| formula | space group | system | functional | remark | result |
|---|---|---|---|---|---|
| V2Sn2S5Se3 | Pm | - | r²SCAN+D3(BJ) | - | density of states within about 0.4 eV of the Fermi level 0.433 states/eV per atom; spin polarisation near the Fermi level 67.19 %; largest spin moment on one atom 1.302 μB |
| Fe4Pt | I4/m, no. 87 | platinum-site zinc, 1 in every 5 substituted | PBEsol | - | density of states within about 0.4 eV of the Fermi level 0.822 states/eV per atom; spin polarisation near the Fermi level -21.69 %; net spin moment of the cell 53.17 μB; largest spin moment on one atom 2.655 μB |
| Rb2CuAuCl2Br4 (100) | I4/mmm, no. 139 | 7.4 Å thin film | HISS | - | calculated smallest direct gap 1.994 eV |
| NbAu2 (001) | Cmcm, no. 63 | 12.0 Å thin film | HSE06 | - | calculated band gap 0.00 eV |
| Ti2NAs | P63/mmc, no. 194 | - | PBEsol | - | density of states within about 0.4 eV of the Fermi level 0.395 states/eV per atom |
| cubic double perovskite strontium aluminum niobate | - | strontium-site lutetium, 1 in every 8 substituted | DSH | - | calculated widest gap near the Fermi level 4.774 eV; calculated gap between filled and empty levels 0.000 eV; largest spin moment on one atom 0.223 μB |
| RuNiGe4 | Fmmm | neutral Ge vacancy, 24-atom cell | HSE06 | - | density of states within about 0.4 eV of the Fermi level 0.311 states/eV per atom |
| Ti3PdAl2 | - | (100) slab, t_film ≈ 10 Å, surface ∥ parent {110}_tet | PBEsol+DMFT | - | largest lasting moment of a d shell in the paramagnet 0.606 μB; largest instantaneous moment of a d shell 1.757 μB; mass enhancement of the quasiparticles 1.446 |
| Tl2ZrS3 | P21/m | neutral Zr vacancy, 24-atom cell, from the pure elements | PET-OMat-S (machine-learned potential) | doubtful: it includes the strain energy of another functional's geometry | formation energy 7.24 eV |
| Ti6ZnAs2 (10-10) | P-62m, no. 189 | 17.8 Å thin film | HSE06 | - | work function 3.73 eV |
| Pd7Ni5 | C2/m | (100) surface, 5.4 Å film | MACE-MPA-0 (machine-learned potential) | - | surface energy 1.58 J/m2 |
| MgCdZnSe3 | P3m1 | As substituting for Se (next to 1 Cd and 3 Mg), 1 in 12 | PBEsol | doubtful: the moment doesn't fit the electron count, so bands are partly filled on this k-mesh | net spin moment of the cell 0.778 μB; largest spin moment on one atom 0.272 μB |